DFT results

Compound  Case  Method  Remark  Binding energy (positive if bound) relative to interstitial H 5.2 Å into the β-Ga2O3 (Fermi level at the VBM of β-Ga2O3) [eV]
C on O's site with added H near the interface of amorphous SiO2 on β-Ga2O3(-201)  at a depth of 3.2 Å inside the β-Ga2O3, measured from interface 1  DFT-HSE06  one site in one model; includes a wider rearrangement of the stack; an unsure charge correction; its depth differs with its charge; the passivant doesn't stay bonded at the defect; not checked against measurements  2.35